DFT results

vacancy-ordered double perovskite rubidium hexachloroplatinate(IV), (001) biaxial strain, ε<sub>∥</sub> = +1%, ε<sub>⊥</sub> = 0 by MS-PBEl (remark: doubtful: the result may have an error that comes from the set-up or the analysis) → conduction-band effective mass 0.81 mₑ
Ti<sub>6</sub>C<sub>5</sub>S (space group C2/m), under an applied pressure of 6 GPa by DFT-r2SCAN → unit-cell edge length a 5.412 Å, b-axis length 9.356 Å, c 5.390 Å, ρ 4.903 g/cm3, mean distance to the closest neighbouring atom 2.114 Å, shortest bond length from Ti to its first coordination sphere 2.062 Å
BaLaFeO4 (space group I4mm) by DFT-r2SCAN → total magnetic moment per atom 0.68 μB/atom
CaZn<sub>5</sub>O<sub>6</sub> (space group P3m1) by PBEsol+D3 (remark: doubtful: it includes the strain energy of another functional's geometry) → formation enthalpy -1.66 eV atom⁻¹
FeCo<sub>4</sub>Ga<sub>3</sub> (space group Pmmm) by MACE-MPA-0 (machine-learned potential) (remark: without LO-TO splitting) → highest phonon wavenumber at q = 0 (without LO–TO splitting) 265 1/cm
Co<sub>3</sub>Cu<sub>2</sub>AgSb<sub>6</sub> (space group R-3) by DFT-PBEsol → DOS near E<sub>F</sub> (about ±0.4 eV) 0.623 states/eV per atom
GaAl2B2Sb5 (space group R3m), R3m order with 20% unlike pairs by PET-OMAD-S (machine-learned potential) → average volume per atom 24.2 Å^3/atom
Ac<sub>2</sub>HfN<sub>2</sub>Se<sub>2</sub> (space group I4/mmm) by DFT-PBEsol → isotropic aggregate V<sub>S</sub> 2.568 km/s, Debye temperature Θ<sub>D</sub> from the average sound velocity 309.1 K
Ta<sub>3</sub>WTi<sub>2</sub>C<sub>6</sub> (space group P-3m1), uniaxial strain ∥ [11-20]: +0.5% by optB88-vdW → DOS near E<sub>F</sub> (about ±0.4 eV) 0.335 states/eV per atom
Cs<sub>2</sub>PdTe<sub>2</sub> (space group Immm) by DFT-r2SCAN → theoretical direct band gap 1.571 eV
SrCdCu<sub>2</sub>As<sub>2</sub> (space group P-3m1) by DFT-r2SCAN → average volume per atom 19.8 Å^3/atom
Sr<sub>2</sub>Ga<sub>2</sub>O<sub>5</sub> (space group Immm) by DFT-r2SCAN → average volume per atom 20.8 Å^3/atom
C<sub>8</sub>H<sub>6</sub>O<sub>2</sub> (space group P2<sub>1</sub>/c) by PBE0 → theoretical direct band gap 4.378 eV
Y<sub>2</sub>Mn<sub>3</sub>NiSi<sub>4</sub> (space group P-4m2) by DFT-r2SCAN → total magnetic moment per atom 0.83 μB/atom
FeCo<sub>3</sub>Pt (space group P2<sub>1</sub>/m), (001) biaxial strain, ε = +1.5% by DFT-HSE06 → theoretical E<sub>g</sub> 0.00 eV
Sn3S4Te2 (space group P3m1) by rev-vdW-DF2 → formation enthalpy -0.13 eV atom⁻¹